First-principles data

| Compound | System | Functional | Remark | Result |
|---|---|---|---|---|
| amorphous Ga-Zn oxide (Ga:Zn = 1:5) | O atom (bonded to 4 Zn at 1.95 to 2.03 Å) (the higher in coupling of 2 such), defect-free, quenched sample 7 | LAK on r2SCAN geometries | such values missed their lab check; a learned potential made the glass | oxygen-17 quadrupolar coupling C_Q 2.75 MHz |
| gallium zinc oxide (amorphous, 1 Ga per 1 Zn) | O atom (bonded to 2 Ga and 1 Zn; 2.78 Å from the defect) at interstitial H (charge +1; as a hydroxyl; nearest metals Ga at 2.4 Å, Zn at 2.4 Å, Ga at 2.7 Å, Ga at 2.7 Å and Zn at 2.9 Å) | DFT (r2SCAN) | such values missed their lab check; a learned potential made the glass; includes a lasting rearrangement of the glass | oxygen-17 quadrupolar coupling C_Q 5.87 MHz; asymmetry η_Q of the quadrupole coupling tensor 0.43 |